Fe2PdPt (No. 25), AFM, alternating (010) planes by GGA-PBEsol → ρ_calc 13.02 g/cm3, ⟨dNN⟩ 2.563 angstrom
Cu2S3SeSnZn (No. 5) by r²SCAN → ρ_calc 4.901 g/cm3, ⟨dNN⟩ 2.333 angstrom, a-axis lattice constant 7.741 angstrom, cell length b 10.96 angstrom, c 7.767 angstrom, conventional unit cell angle β 90.05 °
Re4S3Se3Te2 (No. 6) by PBE+D3(BJ) → ρ_calc 9.291 g/cm3, ⟨dNN⟩ 2.465 angstrom, a-axis lattice constant 5.926 angstrom, cell length b 3.129 angstrom, c 12.85 angstrom, conventional unit cell angle β 90.40 °
Cl6SnTl2 (No. 225), biaxial ε∥ = -2.4%, (001) plane by r²SCAN → ρ_calc 5.004 g/cm3, ⟨dNN⟩ 2.666 angstrom, shortest bond length from Cl to its first coordination sphere 2.431 angstrom, maximum distance from Cl to its first-shell neighbors 2.459 angstrom, relative change in the (001) interplanar spacing 2.480 %
Ba2NbO6Sc (No. 38) by GGA-PBE → ρ_calc 5.774 g/cm3, ⟨dNN⟩ 2.151 angstrom, a-axis lattice constant 8.322 angstrom, cell length b 5.916 angstrom, c 5.942 angstrom, ⟨d⟩ from the Sc site to its 6 NNs 2.140 angstrom
Al2N3Sc (No. 71) by GGA-PBEsol → ρ_calc 4.168 g/cm3, ⟨dNN⟩ 2.043 angstrom, a-axis lattice constant 2.955 angstrom, cell length b 4.291 angstrom, c 8.858 angstrom, ⟨d⟩ from the Sc site to its 6 NNs 2.162 angstrom
rock-salt AgF by GGA-PBEsol → ρ_calc 7.250 g/cm3, ⟨dNN⟩ 2.440 angstrom, a-axis lattice constant 4.880 angstrom, ⟨d⟩ from the F site to its 6 NNs 2.440 angstrom; vs experimental value: density = 7.076 g/cm³ (293 K), a = 4.92 Å (cF8)
ordered CdSe0.25Te0.75 (No. 6) by GGA-PBEsol → ρ_calc 5.792 g/cm3, ⟨dNN⟩ 2.726 angstrom
Ca3In2Bi4 (Pnnm) by GGA-PBEsol → ρ_calc 6.921 g/cm3, ⟨dNN⟩ 3.046 angstrom, a-axis lattice constant 6.848 angstrom, cell length b 17.02 angstrom, c 4.880 angstrom, mean first-shell distance at the Bi site 3.189 angstrom
AsBGaN (No. 31) by r²SCAN → ρ_calc 5.558 g/cm3, ⟨dNN⟩ 1.796 angstrom, a-axis lattice constant 3.293 angstrom, cell length b 5.650 angstrom, c 5.443 angstrom, ⟨d⟩ from the As site to its 3 NNs 2.078 angstrom
Ga3Zn5 (No. 166) by GGA-PBEsol → ρ_calc 7.188 g/cm3, ⟨dNN⟩ 2.675 angstrom, a-axis lattice constant 5.882 angstrom, c 12.40 angstrom, ⟨d⟩ from the Zn site to its 12 NNs 2.808 angstrom
BBe2O6V (No. 146) by GGA-PBEsol → ρ_calc 3.342 g/cm3, ⟨dNN⟩ 1.508 angstrom, a-axis lattice constant 4.581 angstrom, c 14.42 angstrom, ⟨d⟩ from the Be site to its 6 NNs 2.095 angstrom
B6Ca (No. 221), -2.25% uniaxial deformation along [001] by r²SCAN → ρ_calc 2.511 g/cm3, ⟨dNN⟩ 1.849 angstrom, shortest bond length from B to its first coordination sphere 1.626 angstrom, maximum distance from B to its first-shell neighbors 1.747 angstrom, avg. transverse strain εT 0.033 %; vs experimental value: unstrained B6Ca (Pm-3m): density = 2.45 g/cm³
KLaO6Zr2 (No. 123) by GGA-PBEsol → ρ_calc 5.446 g/cm3, ⟨dNN⟩ 2.217 angstrom, a-axis lattice constant 4.093 angstrom, c 8.306 angstrom, ⟨d⟩ from the La site to its 12 NNs 2.773 angstrom
Li3YBr6 (Fm-3m) by r²SCAN → ρ_calc 3.113 g/cm3, ⟨dNN⟩ 2.889 angstrom, a-axis lattice constant 10.79 angstrom, mean first-shell distance at the Li site 3.582 angstrom
BaNb4O12Sr (No. 10) by GGA-PBEsol → ρ_calc 4.920 g/cm3, ⟨dNN⟩ 2.049 angstrom, a-axis lattice constant 5.300 angstrom, cell length b 9.183 angstrom, c 5.468 angstrom, conventional unit cell angle β 90.04 °
AlAuS2 (No. 164) by r²SCAN → ρ_calc 6.815 g/cm3, ⟨dNN⟩ 2.522 angstrom, a-axis lattice constant 3.476 angstrom, c 6.707 angstrom, ⟨d⟩ from the S site to its 6 NNs 2.628 angstrom
B2 AuMg (No. 221) by r²SCAN → ρ_calc 10.53 g/cm3, ⟨dNN⟩ 2.830 angstrom, a-axis lattice constant 3.268 angstrom, ⟨d⟩ from the Mg site to its 8 NNs 2.830 angstrom; vs experimental value: a = 3.266 Å (CsCl type (B2))
ordered Ga0.5Al0.5Sb (No. 156) by GGA-PBEsol → ρ_calc 4.878 g/cm3, ⟨dNN⟩ 2.656 angstrom, a-axis lattice constant 4.330 angstrom, c 7.133 angstrom, ⟨d⟩ from the Sb site to its 4 NNs 2.659 angstrom
Ge2NbTi (No. 65) by GGA-PBE → ρ_calc 7.141 g/cm3, ⟨dNN⟩ 2.625 angstrom, a-axis lattice constant 3.639 angstrom, cell length b 4.769 angstrom, c 7.665 angstrom, ⟨d⟩ from the Nb site to its 12 NNs 2.922 angstrom
LiBiO3 (C2/m) by GGA-PBEsol → ρ_calc 6.436 g/cm3, ⟨dNN⟩ 2.106 angstrom, a-axis lattice constant 5.325 angstrom, cell length b 10.09 angstrom, c 5.222 angstrom, conventional unit cell angle β 104.0 °
O2SnZn (No. 166) by rev-vdW-DF2 → ρ_calc 5.810 g/cm3, ⟨dNN⟩ 2.108 angstrom, a-axis lattice constant 3.505 angstrom, c 34.83 angstrom, ⟨d⟩ from the Zn site to its 2 NNs 2.024 angstrom
HfZr2TiO8 (Cmm2) by GGA-PBEsol → ρ_calc 6.179 g/cm3, ⟨dNN⟩ 2.017 angstrom, a-axis lattice constant 6.750 angstrom, cell length b 6.757 angstrom, c 6.326 angstrom, ⟨d⟩ from the Zr site to its 6 NNs 2.093 angstrom
CsCl-type FLi by r²SCAN → ρ_calc 2.740 g/cm3, ⟨dNN⟩ 2.169 angstrom, a-axis lattice constant 2.505 angstrom, minimum distance from Li to any other atom 2.169 angstrom; vs experimental value: FLi (cubic, Fm-3m): density = 2.635 g/cm³ (293 K)